Simulation summary

According to HSE06, SrCaSnPbTe4 [P2/m] (+2% uniaxial strain along [010]) has a computed band gap E<sub>g</sub> of 1.70 eV.
At the MACE-MPA-0 (machine-learned potential) level, Ca4RuO6 [R-3c] (-2.4% uniaxial strain along [0001]) shows an energy relative to the unstrained structure of 4.814 meV atom⁻¹ and an applied uniaxial stress (σ > 0 for tension) of -4.961 GPa.
At the B1WC level, FePSe [P2<sub>1</sub>/c, no. 14] (+1.5% uniaxial strain along [001]) shows a computed minimum direct band gap of 1.570 eV.
At the PET-OMat-S (machine-learned potential) level, Cr<sub>5</sub>Ge<sub>3</sub>C [P6<sub>3</sub>/mcm, no. 193] shows a bulk elastic modulus of 148 GPa.